Calculated properties

monoclinic ZrO₂, V_O-La_Zr complex, charge +2, spin 1/2, on the O site with 3 Zr at a mean 2.09 Å, about C1 symmetry, nucleus: Zr with 7 O at 2.07 to 2.22 Å, 4.37 Å from the atom with the most spin by DD-PBE0 on HSE06 geometries → ⁹¹Zr quadrupole coupling constant C_Q -40.7 MHz, spin density integrated over the atom's Voronoi cell 0.001 electrons